Computed values

Within PBE+D4, $\mathrm{Sb_{Ga}}^{0}$ in ordered In$_{0.5}$Ga$_{0.25}$Al$_{0.25}$Sb (#156) (32-atom supercell, elemental reference states) is found to have an E$_{form}$ of 1.42 eV.

Within DFT (r2SCAN), $\mathrm{V_{Si}}^{0}$ (9-fold site) in ReHfSi (#157) (27-atom supercell, elemental reference states) is found to have an E$_{form}$ of 4.38 eV.

$\mathrm{Li_{i}}^{0}$ in cubic magnesium peroxide (Mg-rich limit, 24-atom supercell) was studied in revTPSS (remark: doubtful: it includes the strain energy of another functional's geometry), where its E$_{form}$ equals 1.80 eV.

Within SCAN, $\mathrm{Li_{i}}^{0}$ in ordered Si$_{0.75}$Ge$_{0.25}$O$_2$ (#5) (24-atom supercell, elemental reference states) (remark: doubtful: it includes the strain energy of another functional's geometry) is found to have an E$_{form}$ of -0.10 eV.

$\mathrm{Se_{Te}}^{0}$ (site 3 of 3) in a sheet of Hf$_3$SSe$_2$Te$_3$ (27-atom supercell, elemental reference states) was studied in DFT-PBEsol (remark: doubtful: it includes the strain energy of another functional's geometry), where its E$_{form}$ equals -0.72 eV.

A neutral O vacancy (site 2 of 4) in AgInPt3O8 (R3m) (26-atom cell, from the pure elements) was studied in DFT-PBEsol, where its E$_{form}$ equals 2.63 eV.

Within PET-MAD-S 1.6 (machine-learned potential), a neutral Nb vacancy in YNbSi4 (Amm2) (30-atom cell, from the pure elements) is found to have an E$_{form}$ of 2.80 eV.

$\mathrm{V_{As}}^{0}$ (site 1 of 3) in ordered InP$_{0.4}$As$_{0.6}$ (#8) (30-atom supercell, elemental reference states) was studied in DFT (LDA) (remark: doubtful: it includes the strain energy of another functional's geometry), where its E$_{form}$ equals 2.45 eV.

A neutral O vacancy (3-fold site) in InCu7O4 (P2/m) (24-atom cell, from the pure elements) was studied in DFT-PBE, where its E$_{form}$ equals 2.35 eV.

A neutral Hf vacancy in HfZrN2 (P-6m2) (36-atom cell, from the pure elements) was studied in DFT-PBEsol (remark: doubtful: it includes the strain energy of another functional's geometry), where its E$_{form}$ equals 4.56 eV.

Within DFT-PBE, $\mathrm{V_{Te}}^{0}$ (site 1 of 6) in a sheet of Bi$_3$SbTe$_6$ (20-atom supercell, elemental reference states) is found to have an E$_{form}$ of 1.32 eV.

Within DFT-PBEsol, $\mathrm{C_{Se}}^{0}$ in PbMgCSe (#160) (28-atom supercell, elemental reference states) is found to have an E$_{form}$ of 3.62 eV.

Within DFT-PBE, $\mathrm{Li_{i}}^{0}$ in PtTi$_2$Ba$_4$O$_{10}$ (#64) (34-atom supercell, elemental reference states) is found to have an E$_{form}$ of 0.04 eV.

A neutral P vacancy (site 2 of 6) in In4Ga3P6As (Cm) (28-atom cell, from the pure elements) was studied in DFT (r2SCAN), where its E$_{form}$ equals 3.23 eV.

$\mathrm{V_{Ge}}^{0}$ (site 1 of 6) in Ge$_6$Si (#12) (Si-rich limit, 42-atom supercell) was studied in PET-OMat-S (machine-learned potential), where its E$_{form}$ equals 2.66 eV.

Within DFT-PBEsol, a neutral Ge vacancy (next to 4 Si) in Ge2Si (F222) (under -1% of biaxial strain in the (110) plane ({100} on the underlying cubic axes), 30-atom cell, Si-rich) is found to have an E$_{form}$ of 3.09 eV.

Within PET-MAD-S 1.6 (machine-learned potential), $\mathrm{V_{N}}^{0}$ in δ-tungsten mononitride (#187) (N-rich limit, 36-atom supercell) is found to have an E$_{form}$ of 0.58 eV.

$\mathrm{V_{Bi}}^{0}$ in C15 BiAu$_2$ (Au-rich limit, 24-atom supercell) was studied in DFT-PBEsol (remark: doubtful), where its E$_{form}$ equals 0.99 eV.

Within r²SCAN+D3(BJ), a neutral N vacancy (site 2 of 2) in β-Si3N4 (P63/m) (28-atom cell, Si-rich) (remark: doubtful: it includes the strain energy of another functional's geometry) is found to have an E$_{form}$ of 4.11 eV.

A neutral Be-on-S antisite (site 1 of 3) in CdBe4S3Se2 (R3m) (40-atom cell, from the pure elements) was studied in SevenNet-l3i5 (machine-learned potential), where its E$_{form}$ equals 4.43 eV.

$\mathrm{Sn_{Pt}}^{0}$ in PtSnS$_4$ (#74) (24-atom supercell, elemental reference states) was studied in MACE-MPA-0 (machine-learned potential), where its E$_{form}$ equals -0.19 eV.

$\mathrm{H_{i}}^{0}$ in ordered RbBr$_{0.5}$I$_{0.5}$ (#123) (32-atom supercell, elemental reference states) was studied in DFT-PBEsol, where its E$_{form}$ equals 2.11 eV.

$\mathrm{O_{i}}^{0}$ in ordered Sn$_{0.25}$Ge$_{0.5}$Si$_{0.25}$O$_2$ (#12) (36-atom supercell, elemental reference states) was studied in DFT-PBE (remark: doubtful: it includes the strain energy of another functional's geometry), where its E$_{form}$ equals 2.74 eV.

Within PBE+D3, $\mathrm{Ag_{Sn}}^{0}$ in SnZnAg$_6$ (#25) (32-atom supercell, elemental reference states) (remark: doubtful: it includes the strain energy of another functional's geometry) is found to have an E$_{form}$ of -0.21 eV.